| crystal | system | method | remark | result |
|---|---|---|---|---|
| a-InGaZnO (In:Ga:Zn = 3:1:2) | O atom (bonded to 2 Ga and 1 Zn at 1.84 to 2.02 Å), quenched structure 6, no defects | r2SCAN meta-GGA | such values missed their lab check; a learned potential made the glass | quadrupole coupling C_Q of ¹⁷O -3.00 MHz; field-gradient asymmetry η 0.83 |
| asymmetric 48.9° grain boundary (1 -4 0)/(-10 -2 7) (Σ51) in L12 Al3Li | - | LAK + Landauer transport | the same calculation in r2SCAN missed its lab check on pure metals' clean boundaries; a form of nearly equal energy has another resistance | specific resistance 0.944 fΩ m²; mean electron reflection probability 46.0 %; Landauer conductance per area 0.4868 ×10¹⁵ S/m² |
| gaseous NbF5 | name: niobium pentafluoride | ωB97X-D3(BJ) | - | shortest Nb-F distance (center to ligand) 1.834 Å; longest Nb-F distance (center to ligand) 1.867 Å; smallest F-Nb-F angle 90 degrees; largest F-Nb-F angle 180 degrees |
| unsupported 6-cation-layer slab model of the rutile (P42/mnm) GeO$_{2}$ (101) surface | 2×1 slab model with a 46 Å² cross section, 5 H$_{2}$O added to each of its two faces | one-shot HSE06 on r2SCAN+rVV10 orbitals and geometries | not checked against measurements; some molecules are loosely bound and turn easily; sensitive to the arrangement of H | change in ionisation energy from the bare film (from the bulk band edge, mean of both faces) -0.80 eV |
| B31 NiSi | vacancy–B defect pair (V$_{Si}$–B$_{Si}$), at the global minimum of its migration energy profile | RPBE | a rival form or path lies close; not checked against measurements | relaxation volume -10.4 Å³ |
| amorphous In-Ga-Zn oxide (In:Ga:Zn = 1:1:2) | O atom (bonded to 1 In and 3 Zn; 2.71 Å from the defect) at interstitial H (charge -1; as a hydroxyl; nearest metals Zn at 2.5 Å, Zn at 2.5 Å, Zn at 2.6 Å, Ga at 2.7 Å and In at 2.8 Å) | HSE06 on r2SCAN geometries | such values missed their lab check; a learned potential made the glass; metals trap two of the electrons, and in HSE06 such forms are almost never as stable as charge +1; includes a lasting rearrangement of the glass | quadrupole coupling C_Q of ¹⁷O 4.33 MHz |
| AlN(0001) with NH$_{3}$ adsorbed on a quarter of the first-layer Al atoms and NH$_{2}$ on all the others | C atom (in C4HF5; bonded to F and 2 C, and to N of the surface) of reacted hexafluorobutadiene (split into C4HF5 (with H from the slab, on N) and F (with no bond to the surface)), θ = 1.00 nm⁻² | PBEsol ΔSCF on r2SCAN+rVV10 geometries | its lab check passed, but had no case like this; the slab has an unscreened polarization field; the slab's own field lowers the top's lines by roughly 0.55 eV against the substrate's; other products may be lower | core-level C 1s binding energy (from the vacuum level of the adsorbate-free surface, calibrated to one measured line) 292.19 eV |
| gas-phase dissociative ionization e⁻ + BCl(NMe3) → B(NMe3)⁺ + Cl + 2 e⁻ | - | ωB97M-V//ωB97X-D3(BJ) | not checked against measurements | thermochemical threshold energy at 0 K 10.00 eV |